DFT results

With harmonic transition-state theory on r2SCAN+rVV10//rev-vdW-DF2, we obtain for splitting of surface-bound Mo((CH3)3CN)Cl2 into surface-bound MoCl2 and (CH3)3CN on molybdenum(110) (remark: the same calculation in rev-vdW-DF2 missed its lab check on barriers; a bond is so stretched that an adsorbate may be little more than its pieces) a log10(kf/s⁻¹) at 200 °C of 5.9, a log10(kf/s⁻¹) at 300 °C of 7.1 and a log10(kf/s⁻¹) at 400 °C of 7.9.

With harmonic transition-state theory on rev-vdW-DF2, we obtain for the reaction BHBr2* → BHBr* + Br* on W(110) (remark: this method missed its lab check on barriers) a log10(kf/s⁻¹) at 200 °C of 12.1, a log10(kf/s⁻¹) at 300 °C of 12.2, a log10(kf/s⁻¹) at 400 °C of 12.3, a log10 kb (s⁻¹ per site, unit coverages) at 300 °C of 2.2 and a base-10 logarithm of the reactive sticking coefficient at 300 °C of 0.0.

With harmonic transition-state theory on rev-vdW-DF2, we obtain for the reaction Ti(NH2)(HI)I* → Ti(NH2)I* + HI* on N/Ti-terminated TiN(100) (remark: this method missed its lab check on barriers) a log10(kf/s⁻¹) at 200 °C of 11.1, a log10(kf/s⁻¹) at 300 °C of 11.6, a log10(kf/s⁻¹) at 400 °C of 11.8 and a log10 kb (s⁻¹ per site, unit coverages) at 300 °C of 13.0.

With harmonic transition-state theory on r2SCAN+rVV10//rev-vdW-DF2, we obtain for cleavage of hydrogen from surface-bound Ti(CH3)2, with Ti(CH2)(CH3) and H both staying adsorbed, on Al3Ti(110) terminated by aluminum (remark: the same calculation in rev-vdW-DF2 missed its lab check on barriers; the barrier may be too low, as DFT didn't follow the whole path) a log10(kf/s⁻¹) at 200 °C of 5.0, a log10(kf/s⁻¹) at 300 °C of 6.4 and a log10(kf/s⁻¹) at 400 °C of 7.3.

Calculations on the reaction CHCCHCHCHC* → CCHCHCHC* + CH* on Ru/Si-terminated CsCl-type RuSi(110) with harmonic transition-state theory on rev-vdW-DF2 (remark: this method missed its lab check on barriers; the barrier may be too low, as DFT didn't follow the whole path) yield a log10(kf/s⁻¹) at 200 °C of -2.4, a log10(kf/s⁻¹) at 300 °C of 0.3, a log10(kf/s⁻¹) at 400 °C of 2.2 and a log10 kb (s⁻¹ per site, unit coverages) at 300 °C of 4.6.

With harmonic transition-state theory on optB88-vdW//rev-vdW-DF2, we obtain for the CH3CH* → CH3C* + H* step on the Ni-terminated δ-Ni2Si(100) slab (axes b < a < c) (remark: the same calculation in rev-vdW-DF2 missed its lab check on barriers) a log10(kf/s⁻¹) at 200 °C of 5.4, a log10(kf/s⁻¹) at 300 °C of 6.8, a log10(kf/s⁻¹) at 400 °C of 7.8 and a log10 kb (s⁻¹ per site, unit coverages) at 300 °C of 9.4.

With harmonic transition-state theory on RPBE//rev-vdW-DF2, we obtain for the elementary reaction CH2OH* → CH2* + OH* on the Sc–Si termination of ScSi(010) (indices for a cell with c < a < b) a log10(kf/s⁻¹) at 200 °C of 7.5, a log10(kf/s⁻¹) at 300 °C of 8.6 and a log10(kf/s⁻¹) at 400 °C of 9.4.

Calculations on the Langmuir–Hinshelwood step HI* + O* → OH* + I* on the (0001) surface of Ru precovered with 11.8 O per nm² (cell cross-section 1.02 nm^2) with harmonic transition-state theory on rev-vdW-DF2 (remark: this method missed its lab check on clean surfaces' barriers) yield a log10 of the forward rate constant in s⁻¹ at 200 °C, per site at unit coverages of 9.0, a log10 of the forward rate constant in s⁻¹ at 300 °C, per site at unit coverages of 9.6, a log10 of the forward rate constant in s⁻¹ at 400 °C, per site at unit coverages of 10.0 and a log10 kb (s⁻¹ per site, unit coverages) at 300 °C of 0.9.

Calculations on cleavage of hydrogen from surface-bound CH3CH, with CH2CH and H both staying adsorbed, on NbSi2(10-12) terminated by silicon with harmonic transition-state theory on rev-vdW-DF2 (remark: this method missed its lab check on barriers) yield a log10(kf/s⁻¹) at 200 °C of 7.6, a log10(kf/s⁻¹) at 300 °C of 8.5, a log10(kf/s⁻¹) at 400 °C of 9.2 and a log10 kb (s⁻¹ per site, unit coverages) at 300 °C of 7.4.

With harmonic transition-state theory on r2SCAN+rVV10//rev-vdW-DF2, we obtain for the reaction Ir(cod)* → Ir* + cod* on Si-terminated IrSi(011) (axes b < a < c) (cod: 1,5-cyclooctadiene) (remark: the same calculation in rev-vdW-DF2 missed its lab check on barriers; only an estimate, as no saddle converged) a log10(kf/s⁻¹) at 200 °C of -17.0, a log10(kf/s⁻¹) at 300 °C of -11.5, a log10(kf/s⁻¹) at 400 °C of -7.6 and a log10 kb (s⁻¹ per site, unit coverages) at 300 °C of 1.6.

Calculations on CHCHCCH* → CHCCH* + CH* on hex. MoSi2(10-11) (Si-term.) with harmonic transition-state theory on RPBE//rev-vdW-DF2 yield a log10(kf/s⁻¹) at 200 °C of -1.4, a log10(kf/s⁻¹) at 300 °C of 1.2, a log10(kf/s⁻¹) at 400 °C of 3.0 and a log10 kb (s⁻¹ per site, unit coverages) at 300 °C of 0.9.

Calculations on the reaction WCl6* → WCl5* + Cl* on Si-terminated tetragonal WSi2(112) with harmonic transition-state theory on optB88-vdW//rev-vdW-DF2 (remark: the same calculation in rev-vdW-DF2 missed its lab check on barriers; the barrier may be too low, as DFT didn't follow the whole path) yield a log10(kf/s⁻¹) at 200 °C of 12.3, a log10(kf/s⁻¹) at 300 °C of 12.4, a log10(kf/s⁻¹) at 400 °C of 12.4, a log10 kb (s⁻¹ per site, unit coverages) at 300 °C of 0.1 and a base-10 logarithm of the reactive sticking coefficient at 300 °C of 0.0.

Calculations on the elementary step OOH* + * → O2* + H* on Cu(111) with harmonic transition-state theory on RPBE//rev-vdW-DF2 yield a log10(kf/s⁻¹) at 200 °C of 0.9, a log10(kf/s⁻¹) at 300 °C of 3.0, a log10(kf/s⁻¹) at 400 °C of 4.4 and a log10 kb (s⁻¹ per site, unit coverages) at 300 °C of 7.3.

Calculations on the reaction Al(CH3CH(CH2)CH3)(CH3CH(CH3)O)* → Al(CH3CH(CH3)O)* + CH3CH(CH2)CH3* on Al-terminated γ-TiAl(110) with harmonic transition-state theory on optB88-vdW//rev-vdW-DF2 (remark: the same calculation in rev-vdW-DF2 missed its lab check on barriers) yield a log10(kf/s⁻¹) at 200 °C of 2.3, a log10(kf/s⁻¹) at 300 °C of 4.1, a log10(kf/s⁻¹) at 400 °C of 5.4 and a log10 kb (s⁻¹ per site, unit coverages) at 300 °C of 11.0.

Calculations on the reaction CCCC* → 2 C2* on Ni/Si-terminated NiSi(111) with harmonic transition-state theory on optB88-vdW//rev-vdW-DF2 (remark: the same calculation in rev-vdW-DF2 missed its lab check on barriers; the saddle has no imaginary mode on a rigid slab) yield a log10(kf/s⁻¹) at 200 °C of -1.9, a log10(kf/s⁻¹) at 300 °C of 0.9, a log10(kf/s⁻¹) at 400 °C of 2.8 and a log10 kb (s⁻¹ per site, unit coverages) at 300 °C of -0.9.

With harmonic transition-state theory on optB88-vdW//rev-vdW-DF2, we obtain for the reaction cyclo[CH(SiI2)CHCHCHCH]* → (Cp)* + SiI2* on Si-terminated TaSi2(10-12) (remark: the same calculation in rev-vdW-DF2 missed its lab check on barriers) a log10(kf/s⁻¹) at 200 °C of 2.0, a log10(kf/s⁻¹) at 300 °C of 4.0, a log10(kf/s⁻¹) at 400 °C of 5.5 and a log10 kb (s⁻¹ per site, unit coverages) at 300 °C of 6.4.